crystal & space group & system & method & remark & result \\
\hline
monoclinic hafnium oxide & - & Sn substituting for Hf next to Sn substituting for Hf, charge -1, spin 1/2, about C1 symmetry, nucleus: Hf with 7 O at 2.06 to 2.24 Å, 4.0 Å from the atom with the most spin & r2SCAN on HSE06 geometries & this charge is never the stable one & integrated spin magnetization in the atom's Voronoi volume 0.009 electrons \\
rutile germanium dioxide & - & As substituting for Ge, charge 0, spin 1/2, about D2h symmetry, nucleus: Ge with 6 O at 1.87 to 1.92 Å, 2.9 Å from the atom with the most spin, mean of 2 alike & HSE06 & this charge is never the stable one & integrated spin magnetization in the atom's Voronoi volume 0.006 electrons; s-orbital spin population in the atom's PAW sphere 0.005 electrons; integrated p spin density inside the atomic PAW sphere -0.002 electrons; integrated d spin density inside the atomic PAW sphere 0.002 electrons \\
4H-silicon carbide & - & Ga substituting for Si next to Si on the C site, 4H polytype, charge 0, spin 1/2, on the hexagonal site of Si and the quasi-cubic site of C, about Cs symmetry, nucleus: Si with 3 C at 1.87 to 1.88 Å and 1 Si at 2.15 Å, 2.15 Å from the atom with the most spin, mean of 2 alike & DD-PBE0 on HSE06 geometries & - & integrated spin magnetization in the atom's Voronoi volume 0.022 electrons \\
diamond cubic silicon & - & Au on a lattice site next to the Mn interstitial, charge +1, spin 3/2, about C3v symmetry, nucleus: Si with 3 Si at 2.35 to 2.37 Å, 1 Au at 2.50 Å and 1 Mn at 2.72 Å, 2.72 Å from the atom with the most spin, mean of 3 alike & r2SCAN on HSE06 geometries & may be spin-contaminated; sensitive to the k-mesh & integrated spin magnetization in the atom's Voronoi volume -0.137 electrons \\
monoclinic ZrO2 & P21/c & F on O's site next to Sc on Zr's site, charge +1, spin 1/2, on the O site with 3 Zr at a mean 2.09 Å, about C1 symmetry, nucleus: F with 2 Zr at 2.18 to 2.29 Å and 1 Sc at 2.19 Å, part of the defect, 2.79 Å from the atom with the most spin & PBEsol on HSE06 geometries & - & integrated spin magnetization in the atom's Voronoi volume 0.007 electrons \\
zircon-type hafnium silicate & - & La substituting for Hf next to a vacant O site, charge 0, spin 1/2, about Cs symmetry, nucleus: Hf with 7 O at 2.04 to 2.25 Å, 3.16 Å from the atom with the most spin & PBEsol on HSE06 geometries & this charge is never the stable one & integrated spin magnetization in the atom's Voronoi volume 0.048 electrons \\
hexagonal La2O3 & P-3m1 & Cu on La's site, charge +1, spin 1/2, about C1 symmetry, nucleus: Cu with 4 O at 1.84 to 1.88 Å and 2 La at 3.21 Å, part of the defect, 3.65 Å from the atom with the most spin & r2SCAN on HSE06 geometries & a lower, rearranged state exists & integrated spin magnetization in the atom's Voronoi volume 0.002 electrons \\
diamond-cubic germanium & - & Co on a lattice site, at the measured lattice, charge -1, spin 1, about C3v symmetry, nucleus: Ge with 4 Ge at 2.45 to 2.46 Å, 6.14 Å from the atom with the most spin, mean of 3 alike & PBEsol on HSE06 geometries & a mean over unlike nuclei or directions; sensitive to the k-mesh & integrated spin magnetization in the atom's Voronoi volume 0.006 electrons \\
α-alumina & R-3c & Ir interstitial, charge +2, spin 1/2, about Ci symmetry, nucleus: Ir with 6 O at 2.03 to 2.22 Å and 2 Al at 2.29 Å, part of the defect and with the most spin & HSE06 & - & integrated spin magnetization in the atom's Voronoi volume 0.664 electrons; s-orbital spin population in the atom's PAW sphere 0.109 electrons; integrated p spin density inside the atomic PAW sphere 0.002 electrons; integrated d spin density inside the atomic PAW sphere 0.663 electrons \\
rutile SnO2 & P42/mnm & Ag on Sn's site, charge -1, spin 1, about D2h symmetry, nucleus: Sn with 6 O at 2.06 to 2.07 Å, 5.86 Å from the atom with the most spin, mean of 12 alike & DD-PBE0 on HSE06 geometries & - & integrated spin magnetization in the atom's Voronoi volume 0.000 electrons \\
ordered Hf0.5Zr0.5O2 & Pc & Pt substituting for Hf, polar orthorhombic phase, Hf and Zr in alternate (001) planes, charge -3, spin 1/2, about C1 symmetry, nucleus: Hf with 7 O at 1.99 to 2.29 Å, 3.21 Å from the atom with the most spin & PBEsol on HSE06 geometries & this charge is never the stable one & integrated spin magnetization in the atom's Voronoi volume -0.003 electrons \\
β-Ga2O3 & C2/m & Si on Ga's site next to Ti on Ga's site, charge +1, spin 1/2, on the Ga site with 4 O at a mean 1.84 Å and the Ga site with 6 O at a mean 2.00 Å, about Cs symmetry, nucleus: Ti with 6 O at 1.96 to 2.14 Å, part of the defect and with the most spin & DD-PBE0 on HSE06 geometries & - & integrated spin magnetization in the atom's Voronoi volume 0.901 electrons \\
C-type yttrium oxide & - & F substituting for O next to N substituting for O, charge -1, spin 1/2, about C1 symmetry, nucleus: F with 4 Y at 2.30 to 2.46 Å, part of the defect, 2.32 Å from the atom with the most spin & r2SCAN on HSE06 geometries & this charge is never the stable one & integrated spin magnetization in the atom's Voronoi volume 0.091 electrons \\
α-quartz silica & - & Tc substituting for Si, charge 0, spin 1/2, about C2 symmetry, nucleus: Si with 4 O at 1.60 to 1.62 Å, 3.16 Å from the atom with the most spin, mean of 2 alike & PBEsol on HSE06 geometries & the ground state is unsure & integrated spin magnetization in the atom's Voronoi volume 0.005 electrons \\
β-silicon nitride & P63/m & Re substituting for Si, charge +2, spin 1/2, about Cs symmetry, nucleus: Re with 4 N at 1.84 to 1.87 Å, part of the defect and with the most spin & PBEsol on HSE06 geometries & - & integrated spin magnetization in the atom's Voronoi volume 0.589 electrons \\
zinc-blende Si0.5Ge0.5 & - & Mn interstitial, an ordered alloy, charge +1, spin 2, about C3v symmetry, nucleus: Si with 4 Ge at 2.39 to 2.46 Å and 1 Mn at 2.52 Å, 2.52 Å from the atom with the most spin, mean of 3 alike & DD-PBE0 on HSE06 geometries & - & integrated spin magnetization in the atom's Voronoi volume 0.044 electrons \\
zinc-blende indium phosphide & F-43m & P on the In site, charge +1, spin 1/2, about C3v symmetry, nucleus: In with 4 P at 2.54 to 2.65 Å, 4.8 Å from the atom with the most spin, mean of 6 alike & r2SCAN on HSE06 geometries & its structure isn't quite that of the measured centre & integrated spin magnetization in the atom's Voronoi volume 0.000 electrons \\
zinc-blende GaP & F-43m & Te on P's site next to a vacancy of Ga, charge +1, spin 3/2, about C3v symmetry, nucleus: P with 4 Ga at 2.36 Å, 3.79 Å from the atom with the most spin, mean of 6 alike & DD-PBE0 on HSE06 geometries & the ground state is unsure & integrated spin magnetization in the atom's Voronoi volume 0.048 electrons \\
wurtzite gallium nitride & - & Fe substituting for Ga next to the Be interstitial, charge +2, spin 5/2, about Cs symmetry, nucleus: Fe with 4 N at 1.95 to 2.10 Å, part of the defect and with the most spin & DD-PBE0 on HSE06 geometries & - & integrated spin magnetization in the atom's Voronoi volume 4.076 electrons \\
wurtzite aluminum nitride & P63mc & B substituting for Al next to a native N interstitial, charge +1, spin 1, about Cs symmetry, nucleus: N with 1 N at 1.27 Å, 1 B at 1.62 Å and 1 Al at 2.02 Å, part of the defect and with the most spin & r2SCAN on HSE06 geometries & the ground state is unsure & integrated spin magnetization in the atom's Voronoi volume 0.821 electrons \\
rutile TiO2 & P42/mnm & vanadium (V, which isn't a vacancy) on Ti's site, charge -1, spin 1, about D2h symmetry, nucleus: Ti with 6 O at 1.89 to 2.00 Å, 2.92 Å from the atom with the most spin, mean of 2 alike & DD-PBE0 on HSE06 geometries & - & integrated spin magnetization in the atom's Voronoi volume 0.023 electrons \\
zinc-blende GaAs & F-43m & Sn on As's site, charge 0, spin 1/2, about C1 symmetry, nucleus: Ga with 3 As at 2.43 to 2.45 Å and 1 Sn at 2.65 Å, 2.65 Å from the atom with the most spin & r2SCAN on HSE06 geometries & probably depends on the cell's size; sensitive to the k-mesh & integrated spin magnetization in the atom's Voronoi volume 0.118 electrons \\